First-principles data

Formula; Symmetry; Method; Volume [Å³ per atom]
monoclinic Co5Pt; C2/m, monoclinic; r2SCAN; 12
tetragonal Co4Ge7Sc4; I4/mmm, tetragonal; r2SCAN; 15
tetragonal Ho4Mn3RuSi4; P-4m2, tetragonal; r2SCAN; 19
orthorhombic Pb2Pt3Te2; Pmmn, orthorhombic; r2SCAN+rVV10; 24
orthorhombic Ag3Cs2In; Pmma, orthorhombic; r2SCAN; 32
orthorhombic La2Pt3Si; Pmm2, orthorhombic; r2SCAN; 22
tetragonal La4NaS5; I4/m, tetragonal; r2SCAN+U; 25
Ba3Al5; P63/mmc; r2SCAN; 29
orthorhombic CuFO4PSr; P212121, orthorhombic; r2SCAN+U; 12
tetragonal BeSe2Zn; I-42d, tetragonal; HSEsol; 19
orthorhombic Hg2S3Zn; Cmc21, orthorhombic; r2SCAN+rVV10; 23
monoclinic Ni3Pd7; C2/m, monoclinic; r2SCAN; 14